When NiCuBiO4 [Imma, No. 74] is calculated with r²SCAN+U, the B_0 is 131 GPa. We ran r2SCAN on Sc5Se6 [C2/m, No. 12] and found that its B_0 is 72 GPa. We ran r²SCAN+rVV10 on GaCaSr2O [P4/mmm, No. 123] and found that its B_0 is 48 GPa. When MgBaF6 [C2/m, No. 12] is calculated with r2SCAN, the B_0 is 56 GPa. When Sn4AsSe3 [I4/mmm, No. 139] is calculated with r²SCAN+rVV10, the B_0 is 60 GPa. We ran r2SCAN on ScNiPdPt [Pmmm] and found that its B_0 is 177 GPa. When RhZr2Sc [P4mm, No. 99] is calculated with r2SCAN, the B_0 is 104 GPa. When Mg2CuSn [P21/m] is calculated with r2SCAN, the B_0 is 60 GPa. We ran r²SCAN+rVV10 on BiSr4NTe [Cmcm, No. 63] and found that its B_0 is 42 GPa. We ran r2SCAN on Al4NiLu [Cmcm, No. 63] and found that its B_0 is 105 GPa. We ran r²SCAN+rVV10 on CuBa2O2I [P2_1/m, No. 11] and found that its B_0 is 33 GPa. When La2MnCrO6 [P-1] is calculated with r²SCAN+U, the B_0 is 168 GPa. When YAg6Si2 [P4/mmm] is calculated with r2SCAN, the B_0 is 103 GPa. When Ba2Pd6AlAs [R-3m] is calculated with r2SCAN, the B_0 is 86 GPa. When Au2PdSc8 [C2/m, No. 12] is calculated with r2SCAN, the B_0 is 81 GPa. We ran r2SCAN on Ir3SrSi2 [P6/mmm, No. 191] and found that its B_0 is 190 GPa. We ran r2SCAN on BaPd3Cu2 [P6/mmm] and found that its B_0 is 105 GPa. When Nb4InTe4Se4 [R3m, No. 160] is calculated with r²SCAN+rVV10, the B_0 is 57 GPa. When YPtGa2Al4 [P4/mmm] is calculated with r2SCAN, the B_0 is 105 GPa. We ran r2SCAN on ZrCaN2 [R-3m, No. 166] and found that its B_0 is 175 GPa. When BiCa3Te4 [I4/mmm, No. 139] is calculated with r²SCAN+rVV10, the B_0 is 44 GPa. When IrMoSi [Pnma, No. 62] is calculated with r2SCAN, the B_0 is 275 GPa. When Al12V [Im-3, No. 204] is calculated with r2SCAN, the B_0 is 90 GPa. We ran r2SCAN on Ag2As2O7 [C2/m] and found that its B_0 is 77 GPa. We ran r2SCAN on InNi2Ho4Ge4 [C2/m, No. 12] and found that its B_0 is 99 GPa. When HgP2 [P2_1/c, No. 14] is calculated with r2SCAN, the B_0 is 61 GPa. When AuPdSr2P2 [P-6m2, No. 187] is calculated with r2SCAN, the B_0 is 76 GPa. We ran r²SCAN+U on FeSrNaF6 [P2_12_12_1, No. 19] and found that its B_0 is 42 GPa. We ran r²SCAN+U on VCrO3 [P1, No. 1] and found that its B_0 is 228 GPa. When beta-CaB4O7 is calculated with r2SCAN, the B_0 is 144 GPa. When SrAg2Sn2 [I4/mmm] is calculated with r2SCAN, the B_0 is 55 GPa. We ran r2SCAN on Y3TaO7 [Cmcm] and found that its B_0 is 173 GPa.